First-principles data

compound  space group  case  theory  rough share of the projected density of states at the Fermi level (on Zr) [%]  rough share of the projected density of states at the Fermi level (on Al) [%]
ZrAl  Cmcm, No. 63  zirconium atoms randomly occupying aluminum lattice sites, concentration 12% on the aluminum sublattice, 6.2 per 100 sites overall  r2SCAN on PBEsol geometries  95  5